Calculated properties

r2SCAN predicts that LaTi2BiO6 (R32) (+0.8% biaxial strain in the (0001) plane) has a lattice parameter a of 5.736 Å, a c of 12.95 Å, a ρ of 7.287 g cm⁻³, an average distance from each atom to its closest neighbor of 2.099 Å, a shortest La–neighbor distance in the first coordination shell of 2.439 Å and a maximum first-shell La–neighbour separation r_max of 2.753 Å.
PBE gives monoclinic Cs4RbF5 (C2/m, No. 12) a lattice parameter a of 14.18 Å, a b-axis lattice constant of 4.271 Å, a c of 10.48 Å, a ρ of 4.279 g cm⁻³, an average distance from each atom to its closest neighbor of 2.975 Å and a lattice angle β of the conventional cell of 119.5 degrees.
r2SCAN predicts that Hf2NbTi5Si8 (Pmm2) has a lattice parameter a of 3.633 Å, a b-axis lattice constant of 7.466 Å, a c of 9.201 Å, a ρ of 6.082 g cm⁻³, an average distance from each atom to its closest neighbor of 2.596 Å and a shortest Nb–neighbor distance in the first coordination shell of 2.652 Å.
PBE predicts that tetragonal La2BiTiO6 (P4/mmm, No. 123) (pressurized to 8 GPa) has a lattice parameter a of 4.182 Å, a c of 8.166 Å, a ρ of 7.332 g cm⁻³, an average distance from each atom to its closest neighbor of 2.152 Å and an average of the 6 shortest interatomic distances from the Bi site of 2.137 Å.
PBEsol predicts that Ba2HfZrO6 (P4/mmm) (+1.5% uniaxial strain along [001]) has a lattice parameter a of 4.160 Å, a c of 8.472 Å, a ρ of 7.253 g cm⁻³, an average distance from each atom to its closest neighbor of 2.257 Å, a shortest Hf–neighbor distance in the first coordination shell of 2.080 Å and a maximum first-shell Hf–neighbour separation r_max of 2.101 Å.
PBEsol predicts that trigonal CSi3 (P3m1, No. 156) has a lattice parameter a of 3.360 Å, a c of 5.925 Å, a ρ of 2.759 g cm⁻³, an average distance from each atom to its closest neighbor of 2.021 Å, a shortest C–neighbor distance in the first coordination shell of 1.914 Å and a maximum first-shell C–neighbour separation r_max of 2.013 Å.
PBE predicts that orthorhombic Li5CdAg6Sn4 (Fmm2, No. 42) (-2% uniaxial deformation along [001]) has a lattice parameter a of 9.543 Å, a b-axis lattice constant of 12.25 Å, a c of 10.28 Å, a ρ of 7.016 g cm⁻³, an average distance from each atom to its closest neighbor of 2.907 Å and a shortest Ag–neighbor distance in the first coordination shell of 2.888 Å.
PBE gives SrCeNiO4 (I4mm) a lattice parameter a of 3.799 Å, a c of 12.72 Å, a ρ of 6.338 g cm⁻³ and an average distance from each atom to its closest neighbor of 2.062 Å.
PBEsol predicts that RhPd (R-3m) (+1.5% biaxial strain in the (0001) plane) has a lattice parameter a of 2.753 Å, a c of 26.20 Å, a ρ of 12.13 g cm⁻³, an average distance from each atom to its closest neighbor of 2.666 Å, a shortest Pd–neighbor distance in the first coordination shell of 2.713 Å and a maximum first-shell Pd–neighbour separation r_max of 2.756 Å.
PBE gives V2TaNbO8 (Imm2) (-0.8% uniaxial strain along [010]) a lattice parameter a of 6.684 Å, a b-axis lattice constant of 6.637 Å, a c of 6.022 Å, a ρ of 6.262 g cm⁻³, an average distance from each atom to its closest neighbor of 1.977 Å and a shortest V–neighbor distance in the first coordination shell of 1.968 Å.
PBEsol gives tetragonal Ba2ZrTiO6 (P4/mmm, No. 123) a lattice parameter a of 4.106 Å, a c of 8.141 Å, a ρ of 6.169 g cm⁻³ and an average distance from each atom to its closest neighbor of 2.175 Å.
r2SCAN gives orthorhombic CaPbHf2O6 (Amm2, No. 38) a lattice parameter a of 4.093 Å, a b-axis lattice constant of 8.072 Å, a c of 8.186 Å, a ρ of 8.597 g cm⁻³ and an average distance from each atom to its closest neighbor of 2.125 Å.
PBEsol gives rhombohedral InAg3O2 (R-3m, No. 166) (pressurized to 7.5 GPa) a lattice parameter a of 5.826 Å, a c of 10.10 Å, a ρ of 7.891 g cm⁻³ and an average distance from each atom to its closest neighbor of 2.080 Å.
PBE predicts that orthorhombic Ga2Al2P3As (Amm2, No. 38) (+1.2% uniaxial deformation along [010]) has a lattice parameter a of 3.936 Å, a b-axis lattice constant of 7.966 Å, a c of 11.05 Å, a ρ of 3.462 g cm⁻³, an average distance from each atom to its closest neighbor of 2.400 Å and a shortest Al–neighbor distance in the first coordination shell of 2.384 Å.
PBEsol gives half-Heusler LiInGe (F-43m) a lattice parameter a of 6.289 Å, a ρ of 5.190 g cm⁻³ and an average distance from each atom to its closest neighbor of 2.723 Å. In the lab, it shows a = 6.304 Å (MgAgAs type).
r2SCAN predicts that monoclinic Ir2B3 (C2/m, No. 12) (-0.75% uniaxial deformation along [001]) has a lattice parameter a of 10.46 Å, a b-axis lattice constant of 3.176 Å, a c of 6.096 Å, a ρ of 13.68 g cm⁻³, an average distance from each atom to its closest neighbor of 2.012 Å and a shortest B–neighbor distance in the first coordination shell of 1.826 Å.